First-principles data

tetragonal IrAl3 (space group P42/mnm) was studied in r2SCAN, where its C_abs/V of a small sphere in water (400–700 nm) equals 10 μm²/μm³ and its C_abs/V of a small sphere in water (700–1350 nm) equals 2.3 μm²/μm³. tetragonal Y2ScRu5B2 (space group P4/mbm) was studied in r2SCAN, where its C_abs/V of a small sphere in water (400–700 nm) equals 17 μm²/μm³ and its C_abs/V of a small sphere in water (700–1350 nm) equals 5.4 μm²/μm³. orthorhombic InTa2S4 (space group Imm2) was studied in r2SCAN, where its C_abs/V of a small sphere in water (400–700 nm) equals 7.4 μm²/μm³ and its C_abs/V of a small sphere in water (700–1350 nm) equals 5.3 μm²/μm³. Sr7Cu44As23 (space group Fm-3m) was studied in r2SCAN, where its C_abs/V of a small sphere in water (400–700 nm) equals 12 μm²/μm³ and its C_abs/V of a small sphere in water (700–1350 nm) equals 7.4 μm²/μm³.